Computed values

Q: What does r²SCAN+U+rVV10 and HSE06 give for CdI2-type TiCl2 [P-3m1]?
A: The low-frequency dielectric constant is 4.6.

Q: What does r²SCAN and r²SCAN+rVV10 give for Sr4Te3S [P2/c]?
A: The low-frequency dielectric constant is 11.1.

Task: estimate the r²SCAN+U and HSE06 result for Mg6ZnVO8 [P4/mmm].
Answer: low-frequency dielectric constant 10.9

Task: estimate the r²SCAN+U and HSE06 result for UGeO₄ [I4₁/a].
Answer: low-frequency dielectric constant 23.3